Relaxed structures from a DFT study of CH3C(CH2)NCCHN adsorbed on Co/Si-terminated CoSi2(110)

They can include metastable forms and reference structures, such as a clean host or a free molecule. Learned potentials proposed many of the starting structures, and made any amorphous part.

A slab (C5Co30H6N2Si60), relaxed in rev-vdW-DF2 with the first 54 atoms held:
103
Lattice="11.3475 0 0 -3.7825 10.6985 0 0 0 25" pbc="T T F"
Co 0 0 6
Si 6.935 0.446 6
Si 9.456 1.337 6
Co 5.043 1.783 6
Si 0.63 2.229 6
Si 3.152 3.12 6
Co -1.261 3.566 6
Si 5.674 4.012 6
Si 8.195 4.904 6
Co 3.783 5.349 6
Si -0.63 5.795 6
Si 1.891 6.687 6
Co -2.522 7.132 6
Si 4.413 7.578 6
Si 6.935 8.47 6
Co 2.522 8.915 6
Si -1.891 9.361 6
Si 0.63 10.253 6
Si 1.261 0.446 7.891
Co 8.195 0.892 7.891
Si 3.783 1.337 7.891
Si 6.304 2.229 7.891
Co 1.891 2.675 7.891
Si 8.826 3.12 7.891
Si 0 4.012 7.891
Co 6.935 4.458 7.891
Si 2.522 4.904 7.891
Si 5.043 5.795 7.891
Co 0.63 6.241 7.891
Si 7.565 6.687 7.891
Si -1.261 7.578 7.891
Co 5.674 8.024 7.891
Si 1.261 8.47 7.891
Si 3.782 9.361 7.891
Co -0.63 9.807 7.891
Si 6.304 10.253 7.891
Co 0 0 9.783
Si 6.935 0.446 9.783
Si 9.456 1.337 9.783
Co 5.043 1.783 9.783
Si 0.63 2.229 9.783
Si 3.152 3.12 9.783
Co -1.261 3.566 9.783
Si 5.674 4.012 9.783
Si 8.195 4.904 9.783
Co 3.783 5.349 9.783
Si -0.63 5.795 9.783
Si 1.891 6.687 9.783
Co -2.522 7.132 9.783
Si 4.413 7.578 9.783
Si 6.935 8.47 9.783
Co 2.522 8.915 9.783
Si -1.891 9.361 9.783
Si 0.63 10.253 9.783
Co 8.177 0.885 11.588
Co 1.901 2.639 11.621
Si 0.018 3.98 11.646
Si 2.505 4.844 11.611
Si 5.081 5.779 11.646
Co -0.641 9.776 11.625
Si 1.229 0.444 11.673
Si 3.805 1.334 11.677
Si 6.297 2.232 11.682
Si 8.841 3.106 11.688
Co 6.973 4.471 11.657
Co 0.657 6.263 11.748
Si 7.579 6.718 11.719
Si -1.282 7.569 11.68
Si 1.278 8.508 11.733
Si 6.289 10.295 11.672
Co 5.609 8.044 11.761
Si 3.697 9.387 11.807
Co 3.772 5.26 13.415
Si 7.033 8.55 13.417
Si 7.044 0.573 13.548
Si 0.656 2.283 13.528
Si 3.166 3.064 13.537
Co -1.255 3.56 13.532
Si 5.657 3.97 13.507
Si 8.228 4.941 13.539
Si -0.61 5.705 13.523
Si -1.928 9.53 13.531
Co 11.31 0.069 13.556
Si 9.38 1.34 13.566
Co 5.069 1.729 13.588
Si 2.003 6.673 13.56
Si 4.341 7.497 13.564
Si 0.391 10.362 13.557
Co -2.494 7.265 13.663
Co 2.33 9.145 13.782
N -0.887 6.973 14.729
C 1.421 7.716 15.044
C -0.012 7.779 15.282
C 4.468 7.711 15.488
H 5.472 7.979 15.845
N 2.14 8.644 15.785
C 3.468 8.774 15.834
H 4.184 6.74 15.926
H -0.361 8.57 15.964
H 4.893 10.365 16.16
C 3.982 9.948 16.614
H 7.004 0.035 16.704
H 4.256 9.595 17.625

A slab (C5Co30H6N2Si60), relaxed in rev-vdW-DF2 with the first 54 atoms held:
103
Lattice="11.3475 0 0 -3.7825 10.6985 0 0 0 25" pbc="T T F"
Co 0 0 6
Si 6.935 0.446 6
Si 9.456 1.337 6
Co 5.043 1.783 6
Si 0.63 2.229 6
Si 3.152 3.12 6
Co -1.261 3.566 6
Si 5.674 4.012 6
Si 8.195 4.904 6
Co 3.783 5.349 6
Si -0.63 5.795 6
Si 1.891 6.687 6
Co -2.522 7.132 6
Si 4.413 7.578 6
Si 6.935 8.47 6
Co 2.522 8.915 6
Si -1.891 9.361 6
Si 0.63 10.253 6
Si 1.261 0.446 7.891
Co 8.195 0.892 7.891
Si 3.783 1.337 7.891
Si 6.304 2.229 7.891
Co 1.891 2.675 7.891
Si 8.826 3.12 7.891
Si 0 4.012 7.891
Co 6.935 4.458 7.891
Si 2.522 4.904 7.891
Si 5.043 5.795 7.891
Co 0.63 6.241 7.891
Si 7.565 6.687 7.891
Si -1.261 7.578 7.891
Co 5.674 8.024 7.891
Si 1.261 8.47 7.891
Si 3.782 9.361 7.891
Co -0.63 9.807 7.891
Si 6.304 10.253 7.891
Co 0 0 9.783
Si 6.935 0.446 9.783
Si 9.456 1.337 9.783
Co 5.043 1.783 9.783
Si 0.63 2.229 9.783
Si 3.152 3.12 9.783
Co -1.261 3.566 9.783
Si 5.674 4.012 9.783
Si 8.195 4.904 9.783
Co 3.783 5.349 9.783
Si -0.63 5.795 9.783
Si 1.891 6.687 9.783
Co -2.522 7.132 9.783
Si 4.413 7.578 9.783
Si 6.935 8.47 9.783
Co 2.522 8.915 9.783
Si -1.891 9.361 9.783
Si 0.63 10.253 9.783
Co 8.23 0.886 11.613
Si 0.012 4.052 11.636
Si 2.475 4.934 11.621
Co 0.618 6.285 11.63
Co 5.663 8.045 11.617
Co -0.654 9.829 11.619
Si 1.232 0.428 11.69
Si 3.836 1.315 11.736
Si 8.84 3.093 11.666
Co 6.883 4.399 11.748
Si 5.045 5.834 11.653
Si 7.542 6.677 11.663
Si -1.296 7.566 11.674
Si 1.275 8.496 11.679
Si 3.762 9.373 11.691
Si 6.284 2.143 11.796
Co 1.935 2.662 11.752
Si 6.359 10.258 11.754
Si 8.323 4.905 13.407
Co 3.718 5.42 13.429
Si 0.605 2.266 13.524
Co -1.222 3.548 13.499
Si -0.617 5.777 13.521
Si 1.883 6.769 13.527
Si 4.373 7.63 13.531
Si 6.88 8.422 13.514
Si -1.839 9.234 13.505
Si 7.163 0.436 13.576
Si 9.482 1.306 13.604
Si 3.243 3.195 13.558
Si 5.569 4.021 13.558
Co 8.79 7.099 13.553
Co 2.493 9.015 13.598
Si 0.486 10.014 13.569
Co -3.687 10.585 13.69
Co 5.076 1.47 13.773
N 1.193 1.115 14.735
C 3.455 2.009 15.034
C 2.386 1.054 15.283
C 5.797 3.96 15.483
N 4.599 1.756 15.777
C 5.702 2.506 15.835
H 6.742 4.393 15.837
H 4.96 4.532 15.917
H 2.617 0.233 15.98
H 7.814 2.186 16.157
C 6.847 1.933 16.617
H 6.759 0.845 16.721
H 6.836 2.392 17.623

A slab (C5Co30H6N2Si60), relaxed in rev-vdW-DF2 with the first 54 atoms held:
103
Lattice="11.3475 0 0 -3.7825 10.6985 0 0 0 25" pbc="T T F"
Co 0 0 6
Si 6.935 0.446 6
Si 9.456 1.337 6
Co 5.043 1.783 6
Si 0.63 2.229 6
Si 3.152 3.12 6
Co -1.261 3.566 6
Si 5.674 4.012 6
Si 8.195 4.904 6
Co 3.783 5.349 6
Si -0.63 5.795 6
Si 1.891 6.687 6
Co -2.522 7.132 6
Si 4.413 7.578 6
Si 6.935 8.47 6
Co 2.522 8.915 6
Si -1.891 9.361 6
Si 0.63 10.253 6
Si 1.261 0.446 7.891
Co 8.195 0.892 7.891
Si 3.783 1.337 7.891
Si 6.304 2.229 7.891
Co 1.891 2.675 7.891
Si 8.826 3.12 7.891
Si 0 4.012 7.891
Co 6.935 4.458 7.891
Si 2.522 4.904 7.891
Si 5.043 5.795 7.891
Co 0.63 6.241 7.891
Si 7.565 6.687 7.891
Si -1.261 7.578 7.891
Co 5.674 8.024 7.891
Si 1.261 8.47 7.891
Si 3.782 9.361 7.891
Co -0.63 9.807 7.891
Si 6.304 10.253 7.891
Co 0 0 9.783
Si 6.935 0.446 9.783
Si 9.456 1.337 9.783
Co 5.043 1.783 9.783
Si 0.63 2.229 9.783
Si 3.152 3.12 9.783
Co -1.261 3.566 9.783
Si 5.674 4.012 9.783
Si 8.195 4.904 9.783
Co 3.783 5.349 9.783
Si -0.63 5.795 9.783
Si 1.891 6.687 9.783
Co -2.522 7.132 9.783
Si 4.413 7.578 9.783
Si 6.935 8.47 9.783
Co 2.522 8.915 9.783
Si -1.891 9.361 9.783
Si 0.63 10.253 9.783
Co 8.181 0.89 11.631
Co 1.894 2.68 11.631
Co 0.624 6.26 11.587
Si 6.274 10.259 11.642
Si 1.244 0.479 11.654
Si 3.782 1.365 11.675
Si 6.302 2.241 11.697
Si 8.829 3.107 11.689
Si -0.002 4.013 11.669
Co 6.948 4.457 11.656
Si 2.491 4.909 11.654
Si 5.018 5.76 11.699
Si 7.645 6.685 11.745
Si -1.263 7.575 11.714
Co 5.728 7.986 11.737
Si 1.27 8.463 11.69
Si 3.795 9.352 11.682
Co -0.656 9.813 11.729
Si 0.737 10.322 13.425
Si 6.95 0.474 13.544
Si 9.463 1.351 13.53
Si 0.613 2.187 13.519
Co -1.24 3.57 13.534
Si 5.583 4.07 13.547
Si 8.262 4.939 13.501
Co 3.642 5.334 13.52
Si -0.494 5.726 13.523
Si 4.307 7.519 13.455
Si -1.966 9.392 13.545
Co 7.523 10.671 13.487
Co 5.034 1.816 13.551
Si 3.1 3.088 13.575
Si 1.79 6.699 13.596
Si 6.991 8.437 13.573
Co 2.525 8.927 13.555
Co -2.357 7.084 13.764
N 6.812 4.974 14.594
C 7.5 7.211 15.124
H -1.357 7.351 15.206
C 6.615 6.088 15.294
C -1.516 8.501 15.252
H -0.504 8.844 15.52
H 5.772 6.149 15.997
N 7.682 8.048 16.236
C -2.573 8.737 16.28
H 1.54 0.068 16.85
C -2.35 9.777 17.329
H -1.418 9.587 17.883
H -3.195 9.808 18.026

A slab (C5Co30H6N2Si60), relaxed in rev-vdW-DF2 with the first 54 atoms held:
103
Lattice="11.3475 0 0 -3.7825 10.6985 0 0 0 25" pbc="T T F"
Co 0 0 6
Si 6.935 0.446 6
Si 9.456 1.337 6
Co 5.043 1.783 6
Si 0.63 2.229 6
Si 3.152 3.12 6
Co -1.261 3.566 6
Si 5.674 4.012 6
Si 8.195 4.904 6
Co 3.783 5.349 6
Si -0.63 5.795 6
Si 1.891 6.687 6
Co -2.522 7.132 6
Si 4.413 7.578 6
Si 6.935 8.47 6
Co 2.522 8.915 6
Si -1.891 9.361 6
Si 0.63 10.253 6
Si 1.261 0.446 7.891
Co 8.195 0.892 7.891
Si 3.783 1.337 7.891
Si 6.304 2.229 7.891
Co 1.891 2.675 7.891
Si 8.826 3.12 7.891
Si 0 4.012 7.891
Co 6.935 4.458 7.891
Si 2.522 4.904 7.891
Si 5.043 5.795 7.891
Co 0.63 6.241 7.891
Si 7.565 6.687 7.891
Si -1.261 7.578 7.891
Co 5.674 8.024 7.891
Si 1.261 8.47 7.891
Si 3.782 9.361 7.891
Co -0.63 9.807 7.891
Si 6.304 10.253 7.891
Co 0 0 9.783
Si 6.935 0.446 9.783
Si 9.456 1.337 9.783
Co 5.043 1.783 9.783
Si 0.63 2.229 9.783
Si 3.152 3.12 9.783
Co -1.261 3.566 9.783
Si 5.674 4.012 9.783
Si 8.195 4.904 9.783
Co 3.783 5.349 9.783
Si -0.63 5.795 9.783
Si 1.891 6.687 9.783
Co -2.522 7.132 9.783
Si 4.413 7.578 9.783
Si 6.935 8.47 9.783
Co 2.522 8.915 9.783
Si -1.891 9.361 9.783
Si 0.63 10.253 9.783
Si 3.717 1.32 11.574
Co 1.878 2.683 11.595
Co 0.63 6.232 11.646
Si -1.232 7.576 11.64
Co 5.699 8.028 11.622
Si 1.296 8.434 11.649
Si 3.808 9.331 11.649
Si 1.242 0.461 11.69
Co 8.109 0.903 11.728
Si 6.207 2.221 11.729
Si 8.832 3.12 11.694
Si 0.015 4.021 11.657
Si 2.542 4.909 11.681
Si 5.043 5.81 11.684
Si 7.583 6.682 11.703
Co -0.594 9.801 11.737
Si 6.282 10.281 11.69
Co 6.936 4.447 11.807
Si 9.478 1.384 13.482
Co 4.718 1.735 13.511
Co -1.163 3.556 13.492
Si 1.951 6.702 13.488
Co -2.445 7.237 13.497
Si 4.447 7.547 13.535
Si 6.951 8.502 13.493
Co 2.585 8.894 13.509
Si -1.963 9.421 13.491
Co 11.325 0.047 13.563
Si 0.717 2.25 13.579
Si 3.005 3.214 13.556
Si 5.586 3.885 13.563
Si 8.354 4.991 13.565
Co 3.805 5.34 13.567
Si -0.61 5.815 13.56
Si 0.69 10.042 13.642
Si 6.923 0.412 13.656
N 4.051 0.426 14.948
C 6.15 1.666 14.888
N 6.53 3.054 14.997
C 4.872 1.351 15.494
C 7.724 5.003 15.469
H 6.807 5.615 15.465
C 7.476 3.594 15.73
H 8.497 5.449 16.103
H 4.493 1.972 16.32
H 9.372 3.033 16.516
H 8.148 1.72 16.559
C 8.307 2.8 16.674
H 8.062 3.095 17.709
